DFT results

According to DFT (r2SCAN), P42/nmc tetragonal HfO2, B on 6.25% of cation sites, compensating O vacancies on 1.56% of O sites (zero stress, one Hf30B2O63 special quasirandom structure (SQS)) (remark: not checked against measurements; the tetragonal cell is distorted, and is tetragonal only on average) has a shortest edge of the pseudocubic cell of 5.057 Å, a middle edge of the pseudocubic cell of 5.063 Å and a longest edge of the pseudocubic cell of 5.197 Å.

According to DD-r2SCAN, a H–vacancy defect pair (H_i–V_Al) in sapphire (aluminium oxide) (lowest-energy configuration for each charge state) (remark: the spin is unsure; the supercell may bias an open shell's anisotropy; not checked against measurements) has a slope of the formation energy with tensile biaxial strain in the (001) plane (charge 0) of -52 meV/%, a slope of the formation energy with tensile strain under uniaxial stress along [100] (charge 0, minimum over orientations) of -34 meV/% and a slope of the formation energy with tensile strain under uniaxial stress along [100] (charge 0, maximum over orientations) of 0 meV/%.

According to r2SCAN+rVV10, a shorted MIM capacitor with a wurtzite AlN(0001) dielectric and Mo(110) electrodes (MFM stack with abrupt interfaces, single-domain FE of 12 cation layers, BCC molybdenum strained to the FE lattice) (remark: not checked against measurements) has a lower principal strain of the electrode to fit the film (positive if tensile) of -1.3 % and a higher principal strain of the electrode to fit the film (positive if tensile) of 0.8 %.

At the rev-vdW-DF2 level, carbon replacing one host atom in the outermost plane of the rhodium (110) surface (C does not stay on-site when relaxed) (remark: this method missed its lab check on pure metals) shows a substitution energy (C taken from gaseous CH4 minus 2 H2, Rh returned to solid Rh) of 1.81 eV and a segregation energy (from the like site 5.2 Å deep, negative if this site is favored) of -1.55 eV.